Calculated properties

Q: What does r2SCAN give for bromapatite (BrCa5O12P3)?
A: The heat of formation is -3.10 eV per atom.

Q: What does r2SCAN+rVV10 give for monoclinic Cl6Cu2K2Na in C2/m, No. 12?
A: The heat of formation is -1.52 eV per atom.